Computed values

Task: estimate the r2SCAN+rVV10 result for NiScSe (space group P-1).
Answer: volumetric mass density 5.56 g/cm³, formation energy ΔEcp relative to the most competing phases 79 meV atom⁻¹, atomization energy per atom 5.15 eV/atom and DOS at the Fermi level 0.53 per eV per atom

Task: estimate the r2SCAN+rVV10 result for a (011)-oriented GaInGe2Te surface (space group Imma, no. 74).
Answer: work function φ 4.43 eV

Task: estimate the G0W0 from HSE06 result for double perovskite TaLa2LiO6 (start: HSE06).
Answer: lowest direct HSE06+G0W0 bandgap 6.70 eV and Eg^dir − Eg (HSE06+G0W0) 0.08 eV

Q: What does r²SCAN give for TiMg3O5 (space group C2/m, no. 12)?
A: The V/N is 10.3 A^3/atom.